DFT results

Q: What does LAK on r2SCAN geometries give for an H atom (neighbours Ga at 1.59 Å (which has 3 O), Ga at 2.02 Å (4 O); nearest O at 2.73 and 2.74 Å) at an O vacancy holding two H (charge +1; as one H on metal and a hydroxyl; the missing O was bonded to 3 Ga; nearest metals Ga at 1.9 Å, Ga at 1.9 Å, Ga at 2.5 Å, Ga at 3.3 Å and Ga at 3.5 Å) in Ga₂O₃ with an amorphous structure (remark: not checked against measurements; a learned potential made the glass; this form is never the stable one in HSE06)?
A: The isotropic hyperfine constant A_iso of ¹H is 5 MHz, the ¹H A-tensor principal value (smallest by absolute value) is 0.8 MHz, the ¹H A-tensor principal value (middle by absolute value) is 1.3 MHz and the largest-magnitude principal value of the ¹H hyperfine tensor is 13.0 MHz.